r2SCAN+rVV10 run on BeIn₂Te₄ (beryllium indium telluride) [#82] (remark: with a line 70% as strong at 129 cm⁻¹) finished: strongest Raman line above 50 cm⁻¹ = 103 cm⁻¹